Simulation summary

lone palladium adatom on suspended monolayer 1H-MoS$_{2}$ with one oxygen dopant replacing an S atom of the upper face, binding site reached from above the sheet; r2SCAN+rVV10; Bader charge of Pd: 0.24 e; Hirshfeld moment of Pd: 0.00 μB; net spin moment: 0 μB; shortest Pd-S distance: 2.25 Å; shortest Pd-Mo distance: 2.85 Å
Pd (single atom) / free-standing 1L h-BN with tetravacancy (1 N + 3 adjacent atoms missing), at its adsorption site; r2SCAN+rVV10; Bader charge of Pd: 0.82 e; Hirshfeld moment of Pd: 0.26 μB; net spin moment: 2 μB; shortest Pd-N distance: 1.88 Å